Calculated properties

- low-density a-InGaZnO4 (ρ = 5.53 g/cm³), O atom (neighbours In at 2.07 Å (which has 4 O), Zn at 2.12 Å (4 O), In at 2.14 Å (5 O), In at 2.18 Å (5 O); 2.53 Å from the defect) at an O vacancy holding one H (charge +1; as H on metal; the missing O was bonded to 1 In, 1 Ga and 1 Zn; nearest metals Ga at 1.7 Å, Zn at 2.0 Å, In at 2.3 Å, Ga at 2.8 Å and Ga at 3.3 Å): HSE06 on r2SCAN geometries (remark: such values missed their lab check; a learned potential made the glass; includes a lasting rearrangement of the glass) ¹⁷O quadrupolar coupling constant C_Q -3.69 MHz, quadrupolar asymmetry parameter ηQ 0.82